Computed values

We ran DFT-r2SCAN on a Zn atom (bonded to 4 O; 3.85 Å from the defect) at an O vacancy holding two H (charge +2; as one H on metal and a hydroxyl; the missing O was bonded to 3 Ga; nearest metals Ga at 1.9 Å, Ga at 2.0 Å, Ga at 2.1 Å, Zn at 3.0 Å and Ga at 3.1 Å) in non-crystalline Ga-Zn oxide of metal composition Ga:Zn = 5:1 (remark: such values missed their lab check; a learned potential made the glass; the sign means little, as η is near 1) and found that its nuclear quadrupole coupling constant C_Q of ⁶⁷Zn is -22.0 MHz and its EFG asymmetry parameter η is 0.93.

We ran HSE06 (relaxed in HSE06) + transition-state theory with r2SCAN prefactors on V_O defect in amorphous In-Ga-Zn oxide, In/Ga/Zn = 3/1/2 (168-atom supercell, sample 3) (remark: a learned potential made the glass; not checked against measurements; corrected for the glass's own relaxation) and found that its log10 of the defect diffusion coefficient in cm²/s at 300 °C, with the Fermi level at the CBM and trapping at charge 0 is -13.9.

When a Ga atom (bonded to 5 O at 1.88 to 2.30 Å) in non-crystalline In-Ga oxide of metal composition In:Ga = 1:5 (quenched, defect-free, sample ID 4) is calculated with LAK on r2SCAN geometries (remark: such values missed their lab check; a learned potential made the glass), the C_Q (e²qQ/h) of ⁷¹Ga is -22.8 MHz.

When the reaction SiH3N(CH3)2* → SiH2N(CH3)2* + H* on Si-terminated PtSi(011) (axes b < a < c) precovered with 3.8 N(CH3)2 per nm² (A = 1.58 nm²) is calculated with harmonic transition-state theory on r2SCAN+rVV10//rev-vdW-DF2 (remark: the same calculation in rev-vdW-DF2 missed its lab check on clean surfaces' barriers; may be too fast, as any rise to the separated fragments isn't counted), the log10 k_fwd (s⁻¹) at 200 °C is 10.2, the log10 k_fwd (s⁻¹) at 300 °C is 10.6 and the log10 k_fwd (s⁻¹) at 400 °C is 10.9.